First-principles data

| formula | symmetry | case | theory | remark | result |
|---|---|---|---|---|---|
| bare Ag(111) | - | ordered monolayer of the alcohol C12H26O (R-OH → RO* + ½ H2, R = dodecyl), 5.56 molecules per nm², 2 per cell | rev-vdW-DF2 | this kind of calculation missed its lab check; such tilts were far too large | mean chain tilt from the substrate normal 27.5 degrees |
| cubic germanium (Ge) | Fd-3m | Cl_i at the Lomer dislocation, Burgers vector 1/2⟨110⟩, line along ⟨110⟩, glide plane (001), core structure: 5/7 ring, one defect per 16.1 Å of line | r²SCAN | the crystal between the cell's cores is strongly sheared | distance between chlorine and its closest atom in the bulk, charge +1 2.27 angstrom; Löwdin partial charge of Cl in the bulk for the +1 charge state -0.06 e |
| hydroxylated monoclinic ZrO2(-111), with 4.5 bridging OH per nm² | - | ordered monolayer of the aminosilane C16H37NSi (O-H* + R-SiMe2(NMe2) → O-SiMe2R* + HNMe2, R = dodecyl), 2.25 molecules per nm², 1 per cell | rev-vdW-DF2 | this kind of calculation missed its lab check; such tilts were far too large; includes a rearrangement of the surface | chain tilt angle from the surface normal 66 degrees |
| slab model of the monoclinic HfO2 (001) surface (P21/c, free-standing, 6 cation layers) | - | Al,F co-doped 2×1 cell, 1 Al on Hf and 1 F on O per 53 Å² cell, bare, dopants in the middle layers | r2SCAN on r2SCAN+rVV10 geometries | not checked against measurements | solution energy per Al, taking up corundum and HF and giving off monoclinic HfO2 and H2O 0.173 eV per Al; magnitude of the doping-induced change in the vacuum-level step 0.01 eV |
| amorphous-phase Ga2O3 | - | O atom (bonded to 3 Ga; 2.92 Å from the defect) at an O vacancy (charge +2; the missing O was bonded to 3 Ga; nearest metals Ga at 1.4 Å, Ga at 2.0 Å, Ga at 2.3 Å, Ga at 2.7 Å and Ga at 3.3 Å) | HSE06 on r2SCAN geometries | such values missed their lab check; a learned potential made the glass | NQCC C_Q for ¹⁷O 5.40 MHz |
| fluorinated α-Al2O3(0001), with 15.3 F per nm² | - | reaction Al* + 3 F* + 2 PEt3(g) → Al vacancy + AlF3(PEt3)2(g) at a top Al atom (originally bonded to 3 O and 3 F), 1.37 nm² cell | HSE06-D3(BJ)//r2SCAN+rVV10 | not checked against measurements | overall reaction energy per removed atom 2.18 eV |
| (0001) face of GaN with three quarters of its outermost gallium atoms bound to OH and the remainder to H2O | - | Zn atom (in C2H5Zn; bonded to C, and to 3 O of the surface) of the adsorbed product of the step O-H* + ZnEt2 → O-ZnEt* + C2H6, surface coverage 0.95 nm⁻² | PBEsol ΔSCF on r2SCAN+rVV10 geometries | its lab check passed, but had no case like this; the slab has an unscreened polarization field; the surface is metastable, as it has a lower form; the slab's own field lowers the top's lines by roughly 0.2 eV against the substrate's; its calibration, in a metal, may not carry over; the product may have lower forms | E_B(Zn 2p3/2) (adsorbate-free surface E_vac = 0, calibrated to one experimental line) 1025.87 eV |
| IrAl | Pm-3m | Bi on Ir's site | r²SCAN | not checked against measurements; the ideal crystal is unstable in this method; may not be converged with the cell's size | solution energy of Bi relative to bulk Bi and bulk Ir 6.92 eV |
| bixbyite indium(III) oxide | - | Al–Mg defect pair (AlIn–MgIn), charge 0, spin 1/2, on the In site with 6 O at a mean 2.18 Å and the In site with 6 O at a mean 2.19 Å, about C1 symmetry, nucleus: In with 6 O at 2.12 to 2.26 Å, 2.26 Å from the atom with the most spin | HSE | a lower, rearranged state exists; the isotropic part lacks core polarization | A(¹¹⁵In) principal value (smallest in magnitude) -101 MHz; ¹¹⁵In A-tensor principal component (middle in magnitude) -101 MHz; largest-magnitude principal value of the ¹¹⁵In hyperfine tensor -109 MHz |
| OH adsorbed on Si(111), with one OH on each top Si atom | - | adsorbed as the whole molecule, 0.87 per square nanometre | ωB97M-V//r2SCAN+rVV10 | not checked against measurements; an idealized termination; a bond of the surface opens | ΔE_ads (negative means binding) -2.64 eV |
| the aqueous equilibrium [Cr(H2O)6]³⁺ + C10H12N2O8⁴⁻ ⇌ [Cr(C10H12N2O8)]⁻ + 6 H2O | - | ligand, in any protonation state: ethylenediaminetetraacetate | r2SCAN-D4/SMD//B3LYP-D4 with no outer waters | the same calculation in ωB97M-V/SMD missed its lab check; the method's mean absolute error on like measurements is 10.1 log units | binding constant expressed as log10 K at 25 °C 72.7 |
| P21/c monoclinic phase of HfO2 with Mg dopants on 3.12% of cation sites and Nb co-dopants on 6.25% | - | σ = 0, single SQS configuration, Hf29Nb2MgO64 | r2SCAN+rVV10 | not checked against measurements | bulk modulus K (VRH) 186 GPa; G_H 101 GPa |